PBEsol run on Zr3Hf2SiCN3 (Imm2) (remark: doubtful: the cell and its end members may not have kept one structure) finished: excess enthalpy over a mechanical mixture of Immm Hf2Zr3C2N3 and Immm Hf2Zr3Si2N3 = 44.60 meV atom⁻¹